formula & symmetry & case & theory & remark & formation energy per atom [eV atom⁻¹] \\
\hline
Br$_6$Cs$_2$PbZn & Pmm2, No. 25 & - & DFT (r2SCAN) & - & -1.56 \\
MoReS$_4$ & - & atomically thin sheet & DFT-PBE & doubtful: it includes the strain energy of another functional's geometry & -0.59 \\
Al$_6$Cu$_5$Pt & Pmmm, No. 47 & - & rev-vdW-DF2 & doubtful: it includes the strain energy of another functional's geometry & -0.31 \\
AgCu$_3$Ru$_2$S$_6$ & C2/m, No. 12 & - & PET-OMAD-S (machine-learned potential) & - & -0.12 \\
MnPS$_3$ & - & atomically thin sheet & DFT (LDA) & - & -0.39 \\
C$_2$InV & R3m, No. 160 & - & DFT-PBEsol & - & 0.68 \\
Co$_3$Ni$_3$Pd$_4$ & Cm, No. 8 & - & PET-OMat-S (machine-learned potential) & - & 0.05 \\
HfKLaO$_6$Pb & F-43m, No. 216 & - & DFT-PBEsol & - & -2.36 \\